Simulation summary

When the ionization equilibrium [WO<sub>2</sub>F<sub>3</sub>(H<sub>2</sub>O)]⁻ ⇌ H⁺ + [WO<sub>2</sub>F<sub>3</sub>(OH)]²⁻ in water is calculated with ωB97M-V/SMD//B3LYP-D4 with 12 explicit outer waters (remark: this method missed its lab check; the method's mean absolute error on like measurements is 1.6 log units), the dissociation constant (pKa, 25 °C) is 5.7 and the Δ<sub>r</sub>G⦵(25 °C) is 32.7 kJ mol⁻¹.
We ran LC-ωPBE-D3(BJ)/SMD//B3LYP-D4 with no outer waters and a literature proton hydration energy on the aqueous equilibrium [Si(C2H3O2)(OH)4]⁻ ⇌ [SiO2(C2H3O2)(OH)]²⁻ + H2O + H⁺ (ligand, in any protonation state: acetate) (remark: the same calculation in ωB97M-V/SMD missed its lab check; the method's mean absolute error on like measurements is 4.1 log units) and found that its dissociation constant (pKa, 25 °C) is 25.5.
When [TiO(C<sub>2</sub>H<sub>5</sub>NO<sub>2</sub>)(H<sub>2</sub>O)<sub>4</sub>]2+ = [Ti(C<sub>2</sub>H<sub>5</sub>NO<sub>2</sub>)(OH)<sub>3</sub>(H<sub>2</sub>O)<sub>2</sub>]+ + H+ (aqueous) (ligand, in any protonation state: glycinate) is calculated with PBE0-D3(BJ)/SMD//B3LYP-D4 with 12 explicit outer waters (remark: the same calculation in ωB97M-V/SMD missed its lab check; the method's mean absolute error on like measurements is 2.2 log units), the dissociation constant (pKa, 25 °C) is 2.9.
When the solution-phase equilibrium [AlCl2(H2O)4]⁺ ⇄ [AlCl2(OH)(H2O)3] + H⁺ (solvent: water) is calculated with r2SCAN-D4/SMD//B3LYP-D4 with 12 explicit outer waters (remark: the same calculation in ωB97M-V/SMD missed its lab check; the method's mean absolute error on like measurements is 2.6 log units; a structure keeps a stray imaginary mode), the dissociation constant (pKa, 25 °C) is 5.1.
We ran ωB97M-V/C-PCM//B3LYP-D4 with no outer waters and a literature proton hydration energy on the formation of neutral [Ga(C<sub>6</sub>H<sub>4</sub>O<sub>2</sub>)(OH)(H<sub>2</sub>O)<sub>3</sub>] and H⁺ from the [Ga(C<sub>6</sub>H<sub>4</sub>O<sub>2</sub>)(H<sub>2</sub>O)<sub>4</sub>]⁺ cation in water (ligand, in any protonation state: catecholate) (remark: the same calculation in ωB97M-V/SMD missed its lab check) and found that its dissociation constant (pKa, 25 °C) is -2.8.
When the aqueous equilibrium [Cu(SO4)(H2O)2]⁻ ⇌ [Cu(SO4)(OH)]²⁻ + H2O + H⁺ (ligand, in any protonation state: sulfate) is calculated with PBE0-D3(BJ)/SMD//B3LYP-D4 with 12 explicit outer waters (remark: the same calculation in ωB97M-V/SMD missed its lab check; the method's mean absolute error on like measurements is 2.2 log units), the dissociation constant (pKa, 25 °C) is 9.1.
We ran r2SCAN-D4/SMD//B3LYP-D4 with no outer waters and a literature proton hydration energy on the aqueous equilibrium [VO(C6H5O2)(OH)(H2O)2]⁺ ⇌ [VO(C6H5O2)(OH)2] + H2O + H⁺ (ligand, in any protonation state: catecholate) (remark: the same calculation in ωB97M-V/SMD missed its lab check; the method's mean absolute error on like measurements is 4.0 log units) and found that its dissociation constant (pKa, 25 °C) is -5.1.
When the ionization of [WO<sub>2</sub>F(OH)(H<sub>2</sub>O)<sub>2</sub>] in water to its conjugate base [WO<sub>2</sub>F(OH)<sub>2</sub>(H<sub>2</sub>O)]⁻ and H⁺ is calculated with ωB97M-V/C-PCM//B3LYP-D4 with no outer waters and a literature proton hydration energy (remark: the same calculation in ωB97M-V/SMD missed its lab check), the dissociation constant (pKa, 25 °C) is -0.2.
We ran ωB97M-V/C-PCM//B3LYP-D4 with no outer waters and a literature proton hydration energy on the formation of neutral [Mg(HPO<sub>4</sub>)(H<sub>2</sub>O)<sub>5</sub>] and H⁺ from the [Mg(H<sub>2</sub>PO<sub>4</sub>)(H<sub>2</sub>O)<sub>5</sub>]⁺ cation in water (ligand, in any protonation state: phosphate) (remark: the same calculation in ωB97M-V/SMD missed its lab check) and found that its dissociation constant (pKa, 25 °C) is 5.5.
We ran r2SCAN-D4/SMD//B3LYP-D4 with no outer waters and a literature proton hydration energy on [In(OH)(H<sub>2</sub>O)<sub>5</sub>]2+ = [In(OH)<sub>2</sub>(H<sub>2</sub>O)<sub>4</sub>]+ + H+ (aqueous) (remark: the same calculation in ωB97M-V/SMD missed its lab check; the method's mean absolute error on like measurements is 4.0 log units) and found that its dissociation constant (pKa, 25 °C) is 1.8.
We ran PBE0-D3(BJ)/SMD//B3LYP-D4 with 12 explicit outer waters on the protolytic equilibrium [Ag(OH)(H2O)] ⇌ [Ag(OH)2]⁻ + H⁺ in aqueous medium (remark: the same calculation in ωB97M-V/SMD missed its lab check; the method's mean absolute error on like measurements is 2.2 log units) and found that its dissociation constant (pKa, 25 °C) is 9.8.
When the ionization equilibrium [TeOF(OH)<sub>4</sub>]⁻ ⇌ H⁺ + [TeO<sub>2</sub>F(OH)<sub>3</sub>]²⁻ in water is calculated with ωB97M-V/SMD//B3LYP-D4 with 12 explicit outer waters (remark: this method missed its lab check; the method's mean absolute error on like measurements is 1.6 log units), the dissociation constant (pKa, 25 °C) is 7.7 and the Δ<sub>r</sub>G⦵(25 °C) is 43.7 kJ mol⁻¹.